Computed values

With optB88-vdW//r2SCAN+rVV10, we obtain for the reaction HfCl4 → HfCl3* + Cl* at a full inhibitor layer of 1-octanethiol (bound by OctSH → C8H17S* + ½ H2; 6.1 per nm²) on W(110) (clean surface) (cell footprint 1.48 nm²) (remark: not checked against measurements; a higher saddle may lie on the way; an unconfirmed saddle) a saddle-point energy relative to the isolated reactants of 3.27 eV, an activation barrier relative to the adsorbed state of 3.68 eV and a transition-state energy difference between the inhibited and uninhibited surfaces (inhibited − uninhibited, each at its best site) of 5.72 eV.
With r2SCAN+rVV10, we obtain for the reaction O-H* + MoCl5 → O-MoCl4* + HCl at a full inhibitor layer of phenylphosphonic acid (bound by PhPO3H2 + OH* → PC6H6O3* + H2O; 3.6 per nm²) on amorphous Al2O3 with 7.2 OH/nm² (cell footprint 1.11 nm²) (remark: not checked against measurements; a higher saddle may lie on the way; one patch of a glass that a learned potential made; the slab has a lower form) a saddle-point energy relative to the isolated reactants of 2.74 eV, an activation barrier relative to the adsorbed state of 3.70 eV and a transition-state energy difference between the inhibited and uninhibited surfaces (inhibited − uninhibited, each at its best site) of 4.06 eV.